Re2SSe2Te (#156) by PBE+D3(BJ) → bulk modulus B 51 GPa